Compound; Symmetry; Case; Functional; Remark; Result
K4Er3ScO8; R-3m; K-site Ba, 9e position (0.5, 0, 0), grown under conditions most conducive to this defect; r²SCAN with HSE06 band edges; further charges may be stable; formation energy ΔE_f with the Fermi level at the center of the bandgap -0.28 eV
ZrCoAs; Pnma; As diffusing interstitially, path: the easiest that leads in all three directions; r²SCAN on a learned potential's paths; -; activation energy for migration in all three dimensions 1.38 eV